Q: What does mBEEF give for BeCN2 (space group I-42d) (+1.5% biaxial strain in the (001) plane)?
A: The hole effective mass m_h* harmonically averaged over directions is 1.921 mₑ, the energy relative to the unstrained structure is 0.940 meV atom⁻¹ and the average in-plane stress (tensile positive) is 1.758 GPa.

Task: estimate the optPBE-vdW result for weberite-type La3NbO7 (space group No. 62) (biaxially strained by +1.2% in the (100) plane).
Answer: hole effective mass m_h* harmonically averaged over directions 3.277 mₑ

Task: estimate the vdW-DF-cx result for C14H8S6 (space group No. 14) (under 4 GPa).
Answer: hole effective mass m_h* harmonically averaged over directions 1.693 mₑ

Q: What does r2SCAN meta-GGA give for SrGaTaO5 (space group No. 15)?
A: The hole effective mass m_h* harmonically averaged over directions is 2.568 mₑ.

Q: What does MGGAC give for ZrMoWO8 (space group Cm) (at 3 GPa)?
A: The hole effective mass m_h* harmonically averaged over directions is 1.885 mₑ.

Q: What does rSCAN give for MgZnO2 (space group No. 156) (under uniaxial strain of -1.5% in the [11-20] direction) (remark: doubtful)?
A: The hole effective mass m_h* harmonically averaged over directions is 0.878 mₑ.

Task: estimate the DFT (PBEsol) result for Pb2Hf7O16 (space group No. 148) (+1.8% [1-100]/[0001] shear strain) (remark: doubtful).
Answer: hole effective mass m_h* harmonically averaged over directions 1.018 mₑ

Q: What does HSE06+D3(BJ) give for C6H8O4 (space group No. 1) (under 4 GPa) (remark: doubtful)?
A: The hole effective mass m_h* harmonically averaged over directions is 4.347 mₑ.

Q: What does mTASK give for BeCd3S4 (space group I-42m)?
A: The hole effective mass m_h* harmonically averaged over directions is 0.504 mₑ.

Q: What does mBJ give for BaSr2Ti3O9 (space group No. 164)?
A: The hole effective mass m_h* harmonically averaged over directions is 1.352 mₑ.

Q: What does r2SCAN meta-GGA give for InAl4As4Sb (space group I-4m2)?
A: The hole effective mass m_h* harmonically averaged over directions is 0.223 mₑ.

Task: estimate the rev-vdW-DF2 result for W2MoSe6 (space group No. 187) (biaxially strained by +1.5% in the (0001) plane).
Answer: hole effective mass m_h* harmonically averaged over directions 0.904 mₑ, energy relative to the unstrained structure 5.989 meV atom⁻¹ and average in-plane stress (tensile positive) 3.038 GPa

Q: What does r2SCAN meta-GGA give for MoWO6 (space group No. 99) (under uniaxial strain of -2.4% in the [110] direction, other dimensions fixed) (remark: doubtful: two programs disagree under PBEsol)?
A: The hole effective mass m_h* harmonically averaged over directions is 2.435 mₑ and the energy relative to the unstrained structure is 13.68 meV atom⁻¹.

Task: estimate the r2SCAN meta-GGA result for brownmillerite Sr2In2O5 (space group No. 46) (under uniaxial strain of -1% in the [010] direction) (remark: doubtful).
Answer: hole effective mass m_h* harmonically averaged over directions 0.733 mₑ

Task: estimate the r2SCAN meta-GGA result for K2PbGe2Te4 (space group No. 12) (remark: doubtful).
Answer: hole effective mass m_h* harmonically averaged over directions 0.317 mₑ

Q: What does r2SCAN+rVV10 give for lead molybdenum oxide (space group No. 141)?
A: The hole effective mass m_h* harmonically averaged over directions is 0.590 mₑ.

Task: estimate the TASK result for SrMg2As2O8 (space group No. 148) (remark: doubtful).
Answer: hole effective mass m_h* harmonically averaged over directions 3.454 mₑ

Q: What does DFT (PBEsol) give for Sr2CoNbO6 (space group No. 225) (remark: doubtful)?
A: The hole effective mass m_h* harmonically averaged over directions is 2.915 mₑ.

Task: estimate the WC result for strontium monoselenide (space group No. 221) (in the unit cell of BaSe).
Answer: hole effective mass m_h* harmonically averaged over directions 0.386 mₑ

Task: estimate the TASK result for Zn2MoO4 (space group No. 15) (remark: doubtful: the cell may not be fully relaxed).
Answer: hole effective mass m_h* harmonically averaged over directions 0.423 mₑ

Q: What does DFT (PBEsol) give for silver orthothioarsenite (space group No. 161)?
A: The hole effective mass m_h* harmonically averaged over directions is 0.478 mₑ.

Q: What does TPSS give for HfZr2SiO8 (space group No. 59)?
A: The hole effective mass m_h* harmonically averaged over directions is 2.210 mₑ.

Task: estimate the AM05 result for Mg3Y2LuN3O3 (space group No. 12) (in the unit cell of Mg3LuSc2N3O3).
Answer: hole effective mass m_h* harmonically averaged over directions 0.193 mₑ

Q: What does AK13 give for Cu2SiSe3 (space group No. 9)?
A: The hole effective mass m_h* harmonically averaged over directions is 0.422 mₑ.